r2SCAN run on intermetallic Y₄Rh₂Au in R3̄m finished: calculated band gap with spin-orbit coupling = 0.00 eV
r2SCAN run on intermetallic ScHfAl in I4mm finished: volume = 20 Å³ per atom
r2SCAN run on Zr10AuBi6 in P-31m finished: absorption of a small sphere in water (400 to 700 nm) = 15 μm²/μm³, absorption of a small sphere in water (700 to 1350 nm) = 5.4 μm²/μm³
r2SCAN run on Zr2CoNiSb2 in I-42d finished: bulk modulus = 139 GPa